Computed values

Compound & Space group & Theory & net spin moment [μB per atom] \\
\hline
La$_2$Rh$_3$Cd & P-3m1 & DFT (PBE) & 0.00 \\
CaSn$_2$S$_3$ & P-3m1 & r2SCAN meta-GGA & 0.00 \\
K$_3$AuS$_3$ & P4$_2$/mnm & r2SCAN+rVV10 & 0.00 \\
Ba$_4$HgGa & P4/mmm & r2SCAN meta-GGA & 0.00 \\
LiPt3BeZn & P4mm & r2SCAN meta-GGA & 0.00 \\
LiMgPdSi & F-43m & r2SCAN meta-GGA & 0.00 \\
CsPa$_2$S$_6$ & P4/mmm & r2SCAN+rVV10 & 0.00 \\
NaVTeO6 & P3 & r2SCAN+rVV10 & 0.00 \\